According to HSE06-D3(BJ), the band of the Si-O stretch of O bonded to Hf and Si (mixed with the Hf-O stretch of O bonded to Hf and Si; one mode per cell) at the reacting site before the step O-HfBr3* + NH3 → O-HfBr2(NH2)* + HBr (earlier: HfBr4 binds at O-H and loses Br as HBr) on alpha-cristobalite SiO₂ (101) surface carrying 4.9 × 10¹⁴ single silanols/cm² (1.6 nm² cell) (remark: not checked against measurements) has a surface-normal component of the infrared intensity per cell of 400 km/mol.